Computed values

Q: What does r²SCAN+rVV10 with HSE06 band edges give for a film of ZnTe(110) on BeO(11$\bar{2}$0)?
A: The valence band discontinuity ΔE$_v$ (positive if higher in ZnTe) is 3.24 eV and the conduction band discontinuity ΔE$_c$ (positive if higher in ZnTe) is -4.32 eV.

Task: estimate the r²SCAN+rVV10 with HSE06 band edges result for a film of CuBS$_2$(110) on Sr$_2$NBr(10$\bar{1}$4).
Answer: valence band discontinuity ΔE$_v$ (positive if higher in CuBS$_2$) -1.09 eV and conduction band discontinuity ΔE$_c$ (positive if higher in CuBS$_2$) -1.23 eV

Task: estimate the r²SCAN+rVV10 with HSE06 band edges result for Pm-3m SrZrO3(100) on P-6m2 InSe(0001).
Answer: valence band discontinuity ΔE$_v$ (positive if higher in SrZrO$_3$) -0.469 eV and conduction band discontinuity ΔE$_c$ (positive if higher in SrZrO$_3$) 3.28 eV

Q: What does r²SCAN+rVV10 with HSE06 band edges give for a film of Cs$_2$SnCl$_6$(111) on Ge(111)?
A: The valence band discontinuity ΔE$_v$ (positive if higher in Cs$_2$SnCl$_6$) is -3.16 eV and the conduction band discontinuity ΔE$_c$ (positive if higher in Cs$_2$SnCl$_6$) is 0.0866 eV.

Task: estimate the r²SCAN+rVV10 with HSE06 band edges result for a film of Nd$_2$O$_2$S(01$\bar{1}$1) on MgGeP$_2$(110) (remark: 4f levels left out).
Answer: valence band discontinuity ΔE$_v$ (positive if higher in Nd$_2$O$_2$S) -1.43 eV and conduction band discontinuity ΔE$_c$ (positive if higher in Nd$_2$O$_2$S) 0.374 eV

Q: What does r²SCAN+rVV10 with HSE06 band edges give for a film of TlInS$_2$(0001) on AlInN$_2$(110) [wurtzite (10-10)]?
A: The valence band discontinuity ΔE$_v$ (positive if higher in TlInS$_2$) is 1.42 eV and the conduction band discontinuity ΔE$_c$ (positive if higher in TlInS$_2$) is -0.314 eV.

Q: What does r²SCAN+rVV10 with HSE06 band edges give for a film of LaYO$_3$(100) on TiPtGe(110)?
A: The valence band discontinuity ΔE$_v$ (positive if higher in LaYO$_3$) is -3.17 eV and the conduction band discontinuity ΔE$_c$ (positive if higher in LaYO$_3$) is 1.68 eV.

Q: What does r²SCAN+rVV10 with HSE06 band edges give for a film of SrP(10$\bar{1}$0) on InP(110)?
A: The valence band discontinuity ΔE$_v$ (positive if higher in SrP) is 0.324 eV and the conduction band discontinuity ΔE$_c$ (positive if higher in SrP) is 0.0780 eV.